First-principles data

* cubic TaMo (Fd-3m, no. 227): PBEsol Poisson's ratio (Hill average) 0.364, longitudinal speed of sound in a polycrystal 4.924 km/s, transverse speed of sound in a polycrystal 2.275 km/s, elastic Debye temperature 300.7 K
* monoclinic CuGaTe2 (Pm, no. 6), (001) in-plane biaxial strain of +0.8%: rev-vdW-DF2 density of states within about 0.2 eV of the Fermi level 0.069 states/eV per atom, energy relative to the unstrained cell 0.647 meV/atom, mean in-plane stress, positive in tension 0.535 GPa